* YZr2NiCu2Al3 in Amm2: r2SCAN electron occupation of the 4d subshell per yttrium atom 2.3, barycentre of the filled part of the Y 4d band referenced to the Fermi energy -2.12 eV, electron occupation of the 4d subshell per zirconium atom 3.1, barycentre of the filled part of the Zr 4d band referenced to the Fermi energy -1.83 eV, electron occupation of the 3d subshell per nickel atom 8.9, barycentre of the filled part of the Ni 3d band referenced to the Fermi energy -2.21 eV
* InTiPSe5 in C2/m: r2SCAN+rVV10 electron occupation of the 5s subshell per indium atom 1.9, mean energy of the filled indium 5s states measured from the valence band edge -2.99 eV, electron occupation of the 5p subshell per indium atom 1.0, electron occupation of the 3d subshell per titanium atom 2.6, mean energy of the filled titanium 3d states measured from the valence band edge -2.79 eV, electron occupation of the 3p subshell per phosphorus atom 2.9
* Pd8AuAl2 in C2/m: r2SCAN electron occupation of the 4d subshell per palladium atom 9.4, barycentre of the filled part of the Pd 4d band referenced to the Fermi energy -2.72 eV, electron occupation of the 5d subshell per gold atom 9.7, barycentre of the filled part of the Au 5d band referenced to the Fermi energy -4.16 eV, electron occupation of the 3p subshell per aluminum atom 1.9, barycentre of the filled part of the Al 3p band referenced to the Fermi energy -4.06 eV
* Tm2FeC4 in Ibam: r2SCAN electron occupation of the 5d subshell per thulium atom 1.9, barycentre of the filled part of the Tm 5d band referenced to the Fermi energy -4.06 eV, electron occupation of the 3d subshell per iron atom 6.8, barycentre of the filled part of the Fe 3d band referenced to the Fermi energy -2.20 eV, electron occupation of the 2p subshell per carbon atom 3.2, barycentre of the filled part of the C 2p band referenced to the Fermi energy -4.90 eV
* Ti4AsN3 in P63/mmc: r2SCAN electron occupation of the 2p subshell per nitrogen atom 4.2, barycentre of the filled part of the N 2p band referenced to the Fermi energy -5.45 eV
* Ca2ErRuO6 in P21/c: r2SCAN electron occupation of the 5d subshell per erbium atom 1.3, mean energy of the filled erbium 5d states measured from the valence band edge -3.16 eV, electron occupation of the 4d subshell per ruthenium atom 5.5, mean energy of the filled ruthenium 4d states measured from the valence band edge -4.17 eV, electron occupation of the 2p subshell per oxygen atom 5.0, mean energy of the filled oxygen 2p states measured from the valence band edge -2.56 eV
* MgTi2MnIr2Ga2 in P-4m2: r2SCAN electron occupation of the 3d subshell per titanium atom 3.0, barycentre of the filled part of the Ti 3d band referenced to the Fermi energy -2.40 eV, electron occupation of the 3d subshell per manganese atom 5.6, barycentre of the filled part of the Mn 3d band referenced to the Fermi energy -3.34 eV, electron occupation of the 5d subshell per iridium atom 8.0, barycentre of the filled part of the Ir 5d band referenced to the Fermi energy -3.51 eV
* Bi2CuSbO6 in P21/c: r2SCAN electron occupation of the 6s subshell per bismuth atom 1.8, mean energy of the filled bismuth 6s states measured from the valence band edge -9.54 eV, electron occupation of the 6p subshell per bismuth atom 1.3, mean energy of the filled bismuth 6p states measured from the valence band edge -5.06 eV, electron occupation of the 3d subshell per copper atom 9.7, mean energy of the filled copper 3d states measured from the valence band edge -0.81 eV